Computed values

1. bare Ru(0001) versus amorphous Si3N4 with 4.3 NH2 and 4.3 NH per nm², initial uptake of bis(ethylcyclopentadienyl)ruthenium after the inhibitor benzaldehyde (100 Pa; a full layer wherever it stays), precursor at 10 Pa: transition-state theory on r²SCAN+rVV10 (no better than guessing on published processes) (remark: this method missed its lab check on sticking probabilities; first steps on ideal surfaces, not a film's selectivity; one patch of a glass that a learned potential made; the slab has a lower form; this approach missed its lab check on selectivity; uptake on Ru(0001) is rough; uptake on Si3N4 is rough) log10 of the uptake rate on Ru(0001) over that on Si3N4 (150 °C) 7.6, log10 of the uptake rate on Ru(0001) over that on Si3N4 (250 °C) 6.1, log10 of the uptake rate on Ru(0001) over that on Si3N4 (350 °C) 5.1